Formula; Space group; Functional; Result
GdZnPO; R-3m, no. 166; MS2; magnetic moment per atom 1.8 μ_B/atom
Pb2HfTiO6; P4mm, no. 99; DFT (PBE); "minimum optical phonon frequency ω_min at the Γ point (imaginary modes negative) 42.49 1/cm; average high-frequency dielectric constant 6.265; n∞ (orientational average) 2.503; optical birefringence (extraordinary minus ordinary) -0.090"